First-principles data

HSE06 run on monoclinic TiSnS₂Se₂ [#12], (100) biaxial strain, ε = -0.8% finished: theoretical energy gap = 0.00 eV